Compound, Symmetry, Case, Method, Remark, Surface energy [J/m2]
Li2Fe2Ru2O9, P3c1, (01-13) surface, r2SCAN, may be polar, 1.28
Ba2As(1 0 2) slab, "I4/mmm, no. 139", -, r2SCAN+rVV10, -, 0.49
AuCoO2(11-20) slab, "R-3m, no. 166", spin-restricted, r2SCAN, -, 1.65
Cs5CI4(1 0 0) slab, "P-1, no. 2", -, r2SCAN, -, 0.13
Pd4Mn2As(0 0 1) slab, "P-4m2, no. 115", -, r2SCAN, -, 1.05
Co4Fe3(11-20) slab, "R-3, no. 148", -, r2SCAN, -, 2.80
Ca7Pm5Tl2Sn2N4, P2/m, (100) surface, r2SCAN+rVV10, -, 1.16
BaAuP, P63/mmc, (11-23) surface, r2SCAN+rVV10, -, 0.85
BaCaSi, Pnma, (101) surface, r2SCAN, -, 0.58
Fe4WNb(10-13) slab, "P6_3mc, no. 186", -, PBEsol, -, 3.39
CdCs2Ge4(0 1 2) slab, "Fddd, no. 70", -, r2SCAN, -, 0.15
Ir3TaCu2S8(1 1 2) slab, "I-42m, no. 121", -, r2SCAN, may be polar, 1.04